DFT results

When tetragonal BaO2 in I4/mmm is calculated with DFT-r2SCAN, the elongation of the equilibrium crystal habit is 1, the ECS flatness is 1.433, the Wulff area fraction of the main facet family is 58 %, the weighted surface energy of the Wulff shape is 0.43 J/m2, the formation energy of a 5-nanometer particle is -2.020 eV atom⁻¹ and the equilibrium morphology sphericity is 0.79. When Ba₂ZnSi₂O₇ in C2/c is calculated with r2SCAN+rVV10, the elongation of the equilibrium crystal habit is 1.25, the ECS flatness is 1.063, the Wulff area fraction of the main facet family is 39 %, the weighted surface energy of the Wulff shape is 1.04 J/m2, the formation energy of a 5-nanometer particle is -2.923 eV atom⁻¹ and the equilibrium morphology sphericity is 0.93. When Nb₄Fe₄Si₇ in I4/mmm is calculated with DFT-r2SCAN, the elongation of the equilibrium crystal habit is 1, the ECS flatness is 1.01, the Wulff area fraction of the main facet family is 33.8 %, the weighted surface energy of the Wulff shape is 2.28 J/m2, the formation energy of a 5-nanometer particle is -0.295 eV atom⁻¹ and the equilibrium morphology sphericity is 0.96. We ran DFT-r2SCAN on Y₄InS₂ in Cmcm and found that its elongation of the equilibrium crystal habit is 1.13, its ECS flatness is 1, its Wulff area fraction of the main facet family is 50 %, its weighted surface energy of the Wulff shape is 0.961 J/m2, its formation energy of a 5-nanometer particle is -1.331 eV atom⁻¹ and its equilibrium morphology sphericity is 0.90. When Sc₅As₃ in Pnma is calculated with r2SCAN+rVV10, the elongation of the equilibrium crystal habit is 1.03, the ECS flatness is 1.06, the Wulff area fraction of the main facet family is 24 %, the weighted surface energy of the Wulff shape is 1.424 J/m2, the formation energy of a 5-nanometer particle is -1.051 eV atom⁻¹ and the equilibrium morphology sphericity is 0.96. When TlY₄N₃ in P6₃/mmc is calculated with DFT-r2SCAN, the elongation of the equilibrium crystal habit is 1.11, the ECS flatness is 1, the weighted surface energy of the Wulff shape is 1.45 J/m2, the formation energy of a 5-nanometer particle is -1.375 eV atom⁻¹, the equilibrium morphology sphericity is 0.95 and the relative area of the {0001} form in the equilibrium morphology is 9.9 %. When Zr7As4 in C2/m is calculated with DFT-r2SCAN, the elongation of the equilibrium crystal habit is 1.02, the ECS flatness is 1.1, the Wulff area fraction of the main facet family is 11 %, the weighted surface energy of the Wulff shape is 1.62 J/m2, the formation energy of a 5-nanometer particle is -0.871 eV atom⁻¹ and the equilibrium morphology sphericity is 0.95. When La3AlGe in Fmmm is calculated with DFT-r2SCAN, the elongation of the equilibrium crystal habit is 1.02, the ECS flatness is 1.012, the Wulff area fraction of the main facet family is 22 %, the weighted surface energy of the Wulff shape is 0.91 J/m2, the formation energy of a 5-nanometer particle is -0.403 eV atom⁻¹ and the equilibrium morphology sphericity is 0.97. We ran r2SCAN+rVV10 on ordered HgSe₀.₅S₀.₅ in P-4m2 and found that its elongation of the equilibrium crystal habit is 1, its ECS flatness is 1.02, its Wulff area fraction of the main facet family is 43 %, its weighted surface energy of the Wulff shape is 0.291 J/m2, its formation energy of a 5-nanometer particle is -0.145 eV atom⁻¹ and its equilibrium morphology sphericity is 0.92. When Ba₅In₄Bi₅ in P4nc is calculated with DFT-r2SCAN (remark: with most of the surface rearranged), the elongation of the equilibrium crystal habit is 1, the ECS flatness is 1.149, the weighted surface energy of the Wulff shape is 0.47 J/m2, the formation energy of a 5-nanometer particle is -0.709 eV atom⁻¹ and the equilibrium morphology sphericity is 0.97. When KTlSbF₅ in Cmcm is calculated with DFT-r2SCAN, the elongation of the equilibrium crystal habit is 1.02, the Wulff area fraction of the main facet family is 65 % and the formation energy of a 5-nanometer particle is -2.523 eV atom⁻¹. We ran r2SCAN+rVV10 on Sc₄AsTe₃ in Cmmm and found that its elongation of the equilibrium crystal habit is 1.07, its ECS flatness is 1.01, its Wulff area fraction of the main facet family is 68 %, its weighted surface energy of the Wulff shape is 0.60 J/m2 and its formation energy of a 5-nanometer particle is -1.276 eV atom⁻¹. When CaF in P4/nmm is calculated with r2SCAN+rVV10, the elongation of the equilibrium crystal habit is 1.06, the ECS flatness is 1, the weighted surface energy of the Wulff shape is 0.57 J/m2, the formation energy of a 5-nanometer particle is -3.070 eV atom⁻¹ and the equilibrium morphology sphericity is 0.89. We ran r2SCAN+U on ilmenite-type NiMnO₃ and found that its elongation of the equilibrium crystal habit is 1, its ECS flatness is 1.54, its Wulff area fraction of the main facet family is 45 %, its weighted surface energy of the Wulff shape is 1.41 J/m2, its formation energy of a 5-nanometer particle is -1.544 eV atom⁻¹ and its equilibrium morphology sphericity is 0.90. When NdAgGa3 in I4mm is calculated with r2SCAN+rVV10, the elongation of the equilibrium crystal habit is 1.21, the ECS flatness is 1, the weighted surface energy of the Wulff shape is 1.18 J/m2, the formation energy of a 5-nanometer particle is -0.323 eV atom⁻¹, the equilibrium morphology sphericity is 0.93 and the relative area of the {001} form in the equilibrium morphology is 6.7 %. We ran r2SCAN+rVV10 on La4AsTe7 in P-4m2 and found that its elongation of the equilibrium crystal habit is 1, its ECS flatness is 1.17, its weighted surface energy of the Wulff shape is 0.56 J/m2, its formation energy of a 5-nanometer particle is -1.452 eV atom⁻¹ and its equilibrium morphology sphericity is 0.88.